Computed values

Compound  Symmetry  Functional  Result
MgSi3Sr  I-4m2, #119  DFT-PBEsol  lowest ω_opt(Γ) (< 0 if imaginary) 114.5 cm^-1; ab-plane electron-phonon resistivity at room temperature 37.21 μΩ·cm; c-axis resistivity due to electron-phonon scattering at room temperature 44.90 μΩ·cm; λ 0.723; electronic MFP λe (T = 300 K) 4.842 nm
MgLaNi2P2  P-3m1  MACE-MPA-0 (machine-learned potential)  lowest ω_opt(Γ) (< 0 if imaginary) 95.50 cm^-1